Simulation summary

Q: What does HSE06 give for KZnSb [P6_3/mmc]?
A: The computed direct gap E_g,dir is 1.244 eV.

Q: What does evGW0@r²SCAN give for CaAg2GeS4 [I222]?
A: The computed direct gap E_g,dir is 1.926 eV.

Q: What does GAM give for Pb2AlTaO6 [Fm-3m] (at 6 GPa)?
A: The computed direct gap E_g,dir is 2.944 eV.

Q: What does vdW-DF-cx give for BaSn2S3 [C2/c]?
A: The computed direct gap E_g,dir is 1.628 eV.